{"formula": "isolated system of one neutral neon atom and one neutral barium atom", "case": "lowest electronic state found, head-on collision, by centre-of-mass energy", "xc": "scalar-relativistic Hartree-Fock", "remark": "not checked against measurements", "distance of closest approach (at 1000 eV) [Å]": 0.512}